Crystal; Space group; System; Method; Remark; Result
ordered Ga₀.₅Al₀.₅Se; P6̄m2; -3% biaxial strain in the (0001) plane, other dimensions held; HSE06+D3; -; calculated band gap 2.08 eV
intermetallic CrIr₃Ru₂; Amm2; -0.5% uniaxial strain along [010]; DFT-PBEsol; -; volume per atom 13.3 A^3/atom
intermetallic MgZrAu; P4/nmm; -; DFT-HSE06; -; "c33 94.33 GPa; c44 67.58 GPa; VRH Poisson's ratio 0.224; polycrystalline longitudinal sound velocity 4.075 km s⁻¹; shear sound speed (polycrystalline) 2.431 km s⁻¹; θD^el 293.9 K"
MgHfRh4Zn2; P4/mmm; -; LAK; -; density of states within about 0.2 eV of the Fermi energy 0.313 states/eV per atom
Cd₅ZnS₃Se₃; P3m1; -; DFT-r2SCAN; -; "a-axis lattice constant 4.183 Å; lattice constant c 20.70 Å; density 5.085 g/cm3; average distance from each atom to its closest neighbor 2.537 Å; minimum first-shell distance around Zn 2.452 Å; longest Zn bond length in the first coordination shell 2.490 Å"
ordered Mg₀.₅Cd₀.₅CoNiIn; P4̄m2; at 4 GPa; DFT (LDA); doubtful; volume per atom 13.4 A^3/atom
intermetallic Ta₃Co₇MoAl; P3m1; -; PBEsol+DMFT; -; calculated band gap 0.00 eV
Li3PS4; I-42m; -; DFT-r2SCAN; -; "density 1.926 g/cm3; average distance from each atom to its closest neighbor 2.195 Å; lattice constant c 10.08 Å; average distance from the Li site to its 4 nearest neighbors 2.443 Å"
indium zirconium nitride InZrN₂; P4/mmm; -; HSE12; -; calculated band gap 0.00 eV
Ba2CdAuZn4; Pm; -; PET-MAD-S 1.6 (machine-learned potential); -; volume per atom 24.4 A^3/atom
intermetallic Y₃AuIn₅; P6̄2m; -; MACE-MPA-0 (machine-learned potential); -; "c44 41.99 GPa; VRH Poisson's ratio 0.292; polycrystalline longitudinal sound velocity 3.538 km s⁻¹; shear sound speed (polycrystalline) 1.917 km s⁻¹; θD^el 217.7 K"
potassium yttrium nickel chloride KYNiCl₆; P312; -; DFT (LDA); -; net magnetization 0.22 μ_B/atom